First-principles data

SevenNet-0+D3(BJ) (machine-learned potential) gives ZnGa2SiAs4 (space group I-42m) a ΔEf of -0.2 eV atom⁻¹.

PET-OMat-S (machine-learned potential) gives monoclinic Hf5Sn3B4N4 (space group Cm) a ΔEf of -0.7 eV atom⁻¹.

r2SCAN+rVV10 gives tetragonal MnNi4Ge6 (space group I-42m) (remark: doubtful: it includes the strain energy of another functional's geometry) a ΔEf of -0.1 eV atom⁻¹.

vdW-DF-cx predicts that orthorhombic W3S2Te2Se2 (space group Imm2) (remark: doubtful: it includes the strain energy of another functional's geometry) has a ΔEf of -0.5 eV atom⁻¹.

LDA predicts that monoclinic Bi3InSe6 (space group P2_1/m) (remark: doubtful: it includes the strain energy of another functional's geometry) has a ΔEf of -0.3 eV atom⁻¹.

r²SCAN gives hexagonal La2AgSi3 (space group P-6m2) a ΔEf of -0.7 eV atom⁻¹.

SCAN predicts that monoclinic In3GaAl8As12 (space group Cm) (remark: doubtful: it includes the strain energy of another functional's geometry) has a ΔEf of -0.5 eV atom⁻¹.

r²SCAN gives monoclinic CaCdC4N4S4 (space group C2) a ΔEf of -0.3 eV atom⁻¹.

r²SCAN predicts that trigonal SnSi3O8 (space group P3) has a ΔEf of -2.6 eV atom⁻¹.

r2SCAN+SOC predicts that rhombohedral Ba2SrCa (space group R3m) (remark: doubtful: it includes the strain energy of another functional's geometry) has a ΔEf of 0.0 eV atom⁻¹.

r²SCAN gives tetragonal Pt4CoCuAl6 (space group I4/mmm) a ΔEf of -0.8 eV atom⁻¹.

HSE06 gives hexagonal BaFe2H6 (space group P6/mmm) (remark: doubtful: it includes the strain energy of another functional's geometry) a ΔEf of -0.3 eV atom⁻¹.

LDA predicts that orthorhombic SrCrMn2F8 (space group Cmmm) (remark: not the ground state; doubtful: it includes the strain energy of another functional's geometry) has a ΔEf of -2.7 eV atom⁻¹.

r2SCAN+SOC predicts that orthorhombic HfTa5Mo6 (space group Immm) (remark: doubtful: it includes the strain energy of another functional's geometry) has a ΔEf of -0.2 eV atom⁻¹.

r2SCAN+SOC gives monoclinic Ru2Cu3Al5 (space group C2/m) (remark: doubtful: it includes the strain energy of another functional's geometry) a ΔEf of -0.4 eV atom⁻¹.

r²SCAN gives tetragonal AgHg2GaS4 (space group I-42m) a ΔEf of -0.4 eV atom⁻¹.

PBEsol gives rhombohedral Ti5Si (space group R32) a ΔEf of -0.3 eV atom⁻¹.

SCAN predicts that tetragonal Zr2SiGeO8 (space group I-4m2) has a ΔEf of -3.2 eV atom⁻¹.

r²SCAN predicts that rhombohedral In4Al2P3As3 (space group R3) has a ΔEf of -0.4 eV atom⁻¹.

LDA predicts that monoclinic MgGeN2 (space group P2_1/c) (remark: doubtful: it includes the strain energy of another functional's geometry) has a ΔEf of -0.8 eV atom⁻¹.

PBEsol gives rhombohedral ScSnO2 (space group R-3m) a ΔEf of -2.5 eV atom⁻¹.

LDA gives orthorhombic Zn4InPbSi2As8 (space group Amm2) (remark: doubtful: it includes the strain energy of another functional's geometry) a ΔEf of -0.1 eV atom⁻¹.

GAM predicts that VMo2 (space group Cmcm) (remark: doubtful: it includes the strain energy of another functional's geometry) has a ΔEf of -0.1 eV atom⁻¹.

LDA gives Cu4Mg2SiGeSe4S4 (space group Amm2) (remark: doubtful: it includes the strain energy of another functional's geometry) a ΔEf of -0.6 eV atom⁻¹.